Calculated properties

Formula, Theory, Remark, Energy required to break the bond at T = 0 K [eV]
SeBr2 + Br channel of gas-phase SeBr3 dissociation, r2SCAN-D4//ωB97X-D3(BJ), not checked against measurements, 1.13
bond scission in a free Hf(NCO)3 molecule to form Hf(NCO)2 and NCO, PBE0-D3(BJ)//ωB97X-D3(BJ), not checked against measurements, 5.39
Sn(NH2)3 + Cl channel of gas-phase SnCl(NH2)3 dissociation, r2SCAN-D4//ωB97X-D3(BJ), not checked against measurements, 3.78
gas-phase dissociation SiBr(NMe2) → Si(NMe2) + Br, CCSD(T)//ωB97X-D3(BJ), not checked against measurements, 3.76
bond scission in a free RuH(PF3)3 molecule to form RuH(PF3)2 and PF3, PBE0-D3(BJ)//ωB97X-D3(BJ), not checked against measurements, 1.75
ClNO + O channel of gas-phase ClNO2 dissociation, PBE0-D3(BJ)//ωB97X-D3(BJ), not checked against measurements, 3.20
gas-phase dissociation GaMe2(OSiMe3) → GaMe(OSiMe3) + CH3, r2SCAN-D4//ωB97X-D3(BJ), not checked against measurements, 2.91
the gas-phase dissociation TaCl3(OiPr) → TaCl3 + OiPr, ωB97M-V//ωB97X-D3(BJ), not checked against measurements; a ground state's spin is unsure; spin-contaminated, 4.54